First-principles data

When a Si atom (bonded to 3 C at 1.84 to 1.85 Å and 1 F at 1.84 Å; bonded to the added F; 0.9 Å into the 4H-SiC from the interface at the Si face (0001) of 4H-SiC) at an O vacancy with added F (charge +1; 0.9 Å into the amorphous SiO2 from the interface at the Si face (0001) of 4H-SiC) in a stack of SiO2/4H-SiC structure with polar interfaces is calculated with PBEsol ΔSCF on HSE06 geometries (remark: atoms' shifts narrowly missed their lab check; one small model of the interface; the frozen core made Si's shifts 12% too large in test molecules), the Si 2p binding energy shift with respect to the same atom without the defect is 1.17 eV, the initial-state Si 2p binding energy shift relative to the same atom in the defect-free structure is 1.35 eV and the final-state component of the Si 2p CLS vs. the same atom in the defect-free cell is -0.18 eV.